Simulation summary

- CoB in Pnma: TPSS average DOS within approximately ±0.2 eV of the Fermi level 0.211 states/eV per atom